[LAK on r2SCAN geometries] amorphous oxide of In and Ga in the atomic ratio 1:5, O atom (bonded to 3 Ga; 3.96 Å from the defect) at interstitial H (charge -1; as a hydroxyl; nearest metals Ga at 2.5 Å, Ga at 2.5 Å, Ga at 2.7 Å, Ga at 3.0 Å and Ga at 3.1 Å) (remark: such values missed their lab check; a learned potential made the glass; metals trap two of the electrons, and in HSE06 such forms are almost never as stable as charge +1; includes a lasting rearrangement of the glass): ¹⁷O quadrupolar coupling constant C_Q = 6.20 MHz
[r2SCAN] amorphous mixed oxide of indium, gallium and zinc in the atomic proportions 4:2:3, O atom (bonded to 1 Ga and 2 Zn; 3.23 Å from the defect) at an O vacancy holding one H (charge +1; as H on metal; the missing O was bonded to 1 In, 1 Ga and 1 Zn; nearest metals Ga at 1.9 Å, Zn at 2.3 Å, In at 2.6 Å, Zn at 3.0 Å and In at 3.5 Å) (remark: such values missed their lab check; a learned potential made the glass): ¹⁷O quadrupolar coupling constant C_Q = 4.41 MHz, quadrupole asymmetry parameter η = 0.47
[r2SCAN] amorphous oxide of In and Zn in the atomic ratio 1:3, O atom (bonded to 2 In and 2 Zn; 3.05 Å from the defect) at an O vacancy holding two H (charge +2; as one H on metal and a hydroxyl; the missing O was bonded to 1 In and 3 Zn; nearest metals Zn at 2.0 Å, Zn at 2.3 Å, Zn at 2.4 Å, In at 2.4 Å and Zn at 3.2 Å) (remark: such values missed their lab check; a learned potential made the glass): ¹⁷O quadrupolar coupling constant C_Q = 1.46 MHz, quadrupole asymmetry parameter η = 0.74
[LAK on r2SCAN geometries] amorphous mixed oxide of indium, gallium and zinc in the atomic proportions 1:3:2, O atom (bonded to 2 Ga and 2 Zn; to 2 Ga and 1 Zn without the defect; 3.46 Å from the defect) at interstitial H (charge -1; as H on metal; nearest metals Ga at 1.6 Å, Ga at 2.4 Å, Zn at 2.4 Å, Ga at 2.8 Å and Zn at 2.9 Å) (remark: such values missed their lab check; a learned potential made the glass; usually not the lowest form at this charge; includes a lasting rearrangement of the glass): ¹⁷O quadrupolar coupling constant C_Q = -3.29 MHz
[LAK on r2SCAN geometries] amorphous mixed oxide of indium, gallium and zinc in the atomic proportions 3:1:2, O atom (bonded to 2 In and 1 Ga at 1.91 to 2.10 Å), pristine structure from quench run 4 (remark: such values missed their lab check; a learned potential made the glass): ¹⁷O quadrupolar coupling constant C_Q = 4.74 MHz
[LAK on r2SCAN geometries] amorphous InGaZnO4, O atom (bonded to 2 In, 1 Ga and 1 Zn; 3.99 Å from the defect) at interstitial H (charge +1; as a hydroxyl; nearest metals In at 2.5 Å, In at 2.7 Å, In at 2.7 Å, Ga at 2.7 Å and Ga at 2.8 Å) (remark: such values missed their lab check; a learned potential made the glass): ¹⁷O quadrupolar coupling constant C_Q = -2.50 MHz
[LAK on r2SCAN geometries] amorphous mixed oxide of indium, gallium and zinc in the atomic proportions 2:1:3, O atom (bonded to 2 Ga and 1 Zn; 3.90 Å from the defect) at an O vacancy (charge +2; the missing O was bonded to 1 In, 1 Ga and 2 Zn; nearest metals Zn at 2.1 Å, Zn at 2.2 Å, In at 2.4 Å, Ga at 2.5 Å and In at 3.0 Å) (remark: such values missed their lab check; a learned potential made the glass): ¹⁷O quadrupolar coupling constant C_Q = 4.00 MHz
[LAK on r2SCAN geometries] amorphous mixed oxide of indium, gallium and zinc in the atomic proportions 4:1:1, O atom (bonded to 3 In; 3.81 Å from the defect) at interstitial H (charge +1; as a hydroxyl; nearest metals In at 2.4 Å, In at 2.8 Å, In at 2.8 Å, In at 2.9 Å and Ga at 3.0 Å) (remark: such values missed their lab check; a learned potential made the glass): ¹⁷O quadrupolar coupling constant C_Q = 4.96 MHz
[LAK on r2SCAN geometries] amorphous In-Ga-Zn oxide (In:Ga:Zn = 2:3:1), O atom (bonded to 3 Ga; 3.40 Å from the defect) at interstitial H (charge -1; as H on metal; nearest metals Ga at 1.6 Å, In at 2.2 Å, Ga at 3.0 Å, Zn at 3.0 Å and Ga at 3.3 Å) (remark: such values missed their lab check; a learned potential made the glass; usually not the lowest form at this charge; includes a lasting rearrangement of the glass): ¹⁷O quadrupolar coupling constant C_Q = 5.24 MHz
[r2SCAN] amorphous mixed oxide of indium, gallium and zinc in the atomic proportions 5:1:3, O atom (bonded to 1 In, 1 Ga and 2 Zn at 1.86 to 2.35 Å) (the lower in coupling of 2 such), pristine structure from quench run 1 (remark: such values missed their lab check; a learned potential made the glass): ¹⁷O quadrupolar coupling constant C_Q = -1.39 MHz, quadrupole asymmetry parameter η = 0.32
[LAK on r2SCAN geometries] amorphous mixed oxide of indium, gallium and zinc in the atomic proportions 2:1:2, O atom (bonded to 2 In, 1 Ga and 1 Zn; 3.85 Å from the defect) at an O vacancy (charge +2; the missing O was bonded to 2 In, 1 Ga and 1 Zn; nearest metals Ga at 2.1 Å, Zn at 2.4 Å, In at 2.4 Å, In at 2.6 Å and Ga at 3.2 Å) (remark: such values missed their lab check; a learned potential made the glass): ¹⁷O quadrupolar coupling constant C_Q = -1.87 MHz
[r2SCAN] amorphous mixed oxide of indium, gallium and zinc in the atomic proportions 2:2:1, O atom (bonded to 3 Ga at 1.86 to 1.89 Å), pristine structure from quench run 4 (remark: such values missed their lab check; a learned potential made the glass): ¹⁷O quadrupolar coupling constant C_Q = 4.11 MHz, quadrupole asymmetry parameter η = 0.50
[r2SCAN with semicore states] amorphous mixed oxide of indium, gallium and zinc in the atomic proportions 2:1:1, O atom (bonded to 1 In, 2 Ga and 1 Zn at 1.91 to 2.62 Å), pristine structure from quench run 6 (remark: such values missed their lab check; a learned potential made the glass): ¹⁷O quadrupolar coupling constant C_Q = 2.86 MHz
[HSE06 on r2SCAN geometries] amorphous mixed oxide of indium, gallium and zinc in the atomic proportions 1:3:6, O atom (bonded to 2 Ga and 2 Zn; 3.30 Å from the defect) at interstitial H (charge +1; as a hydroxyl; nearest metals Zn at 2.4 Å, Ga at 2.5 Å, Zn at 2.6 Å, Zn at 2.8 Å and Zn at 2.9 Å) (remark: such values missed their lab check; a learned potential made the glass): ¹⁷O quadrupolar coupling constant C_Q = 3.60 MHz
[r2SCAN] amorphous mixed oxide of indium, gallium and zinc in the atomic proportions 3:1:1, O atom (bonded to 1 In, 1 Ga and 2 Zn; 2.65 Å from the defect) at interstitial H (charge -1; as a hydroxyl; nearest metals Ga at 2.4 Å, Zn at 2.7 Å, Ga at 2.8 Å, Zn at 2.8 Å and Zn at 3.0 Å) (remark: such values missed their lab check; a learned potential made the glass; it may ionize in a larger cell; metals trap two of the electrons, and in HSE06 such forms are almost never as stable as charge +1; includes a lasting rearrangement of the glass): ¹⁷O quadrupolar coupling constant C_Q = 2.97 MHz, quadrupole asymmetry parameter η = 0.50
[HSE06 on r2SCAN geometries] amorphous mixed oxide of indium, gallium and zinc in the atomic proportions 3:2:1, O atom (bonded to 3 In and 1 Ga at 1.86 to 2.41 Å), pristine structure from quench run 2 (remark: such values missed their lab check; a learned potential made the glass): ¹⁷O quadrupolar coupling constant C_Q = -3.12 MHz
[HSE06 on r2SCAN geometries] amorphous oxide of Ga and Zn in the atomic ratio 5:1, O atom (bonded to 3 Ga; 2.50 Å from the defect) at interstitial H (charge -1; as H on metal; nearest metals Ga at 1.5 Å, Ga at 1.8 Å, Ga at 3.0 Å, Ga at 3.1 Å and Ga at 3.2 Å) (remark: such values missed their lab check; a learned potential made the glass; usually not the lowest form at this charge; the sign means little, as η is near 1): ¹⁷O quadrupolar coupling constant C_Q = 4.19 MHz
[LAK on r2SCAN geometries] Ga₂O₃ in the amorphous phase, O atom (bonded to 3 Ga; to 2 Ga without the defect; 2.49 Å from the defect) at interstitial H (charge -1; as H on metal; nearest metals Ga at 1.6 Å, Ga at 2.3 Å, Ga at 2.6 Å, Ga at 2.7 Å and Ga at 3.1 Å) (remark: such values missed their lab check; a learned potential made the glass; usually not the lowest form at this charge; includes a lasting rearrangement of the glass; the sign means little, as η is near 1): ¹⁷O quadrupolar coupling constant C_Q = 5.00 MHz
[LAK on r2SCAN geometries] amorphous mixed oxide of indium, gallium and zinc in the atomic proportions 1:1:4, O atom (bonded to 1 In and 2 Zn; 3.57 Å from the defect) at interstitial H (charge -1; as H on metal; nearest metals Ga at 1.6 Å, Zn at 2.6 Å, Zn at 2.9 Å, Zn at 3.0 Å and Zn at 3.0 Å) (remark: such values missed their lab check; a learned potential made the glass; usually not the lowest form at this charge): ¹⁷O quadrupolar coupling constant C_Q = -2.97 MHz
[LAK on r2SCAN geometries] amorphous mixed oxide of indium, gallium and zinc in the atomic proportions 1:2:1, O atom (of a hydroxyl; neighbours Ga at 1.85 Å (which has 4 O), Zn at 1.95 Å (4 O); H at 1.008 Å; 1.01 Å from the defect) at interstitial H (charge -1; as a hydroxyl; nearest metals Zn at 2.4 Å, Ga at 2.5 Å, Zn at 2.6 Å, Ga at 2.7 Å and Zn at 2.7 Å) (remark: such values missed their lab check; a learned potential made the glass; it may ionize in a larger cell; metals trap two of the electrons, and in HSE06 such forms are almost never as stable as charge +1): ¹⁷O quadrupolar coupling constant C_Q = 5.22 MHz, quadrupole asymmetry parameter η = 0.67
[HSE06 on r2SCAN geometries] amorphous In-Zn oxide (In:Zn = 1:1), O atom (bonded to 4 In; 3.43 Å from the defect) at an O vacancy holding one H (charge +1; as H on metal; the missing O was bonded to 3 In and 1 Zn; nearest metals Zn at 1.9 Å, In at 2.2 Å, In at 2.6 Å, In at 2.7 Å and Zn at 2.7 Å) (remark: such values missed their lab check; a learned potential made the glass; the sign means little, as η is near 1): ¹⁷O quadrupolar coupling constant C_Q = 1.76 MHz
[LAK on r2SCAN geometries] amorphous oxide of Ga and Zn in the atomic ratio 1:2, O atom (bonded to 1 Ga and 3 Zn; 3.30 Å from the defect) at interstitial H (charge -1; as a hydroxyl; nearest metals Ga at 2.3 Å, Ga at 2.5 Å, Ga at 2.6 Å, Zn at 3.1 Å and Zn at 3.1 Å) (remark: such values missed their lab check; a learned potential made the glass; metals trap two of the electrons, and in HSE06 such forms are almost never as stable as charge +1): ¹⁷O quadrupolar coupling constant C_Q = 2.93 MHz
[HSE06 on r2SCAN geometries] amorphous oxide of In and Ga in the atomic ratio 1:1, O atom (bonded to 2 In and 1 Ga; 2.93 Å from the defect) at interstitial H (charge -1; as a hydroxyl; nearest metals Ga at 2.3 Å, In at 2.5 Å, In at 2.7 Å, In at 2.7 Å and In at 2.9 Å) (remark: such values missed their lab check; a learned potential made the glass; metals trap two of the electrons, and in HSE06 such forms are almost never as stable as charge +1): ¹⁷O quadrupolar coupling constant C_Q = 5.98 MHz
[LAK on r2SCAN geometries] amorphous In-Zn oxide (In:Zn = 1:2), O atom (bonded to 2 In and 1 Zn; 3.47 Å from the defect) at interstitial H (charge -1; as a hydroxyl; nearest metals Zn at 2.4 Å, Zn at 2.5 Å, In at 2.6 Å, In at 2.6 Å and In at 2.8 Å) (remark: such values missed their lab check; a learned potential made the glass; it may ionize in a larger cell; metals trap two of the electrons, and in HSE06 such forms are almost never as stable as charge +1; includes a lasting rearrangement of the glass): ¹⁷O quadrupolar coupling constant C_Q = 4.11 MHz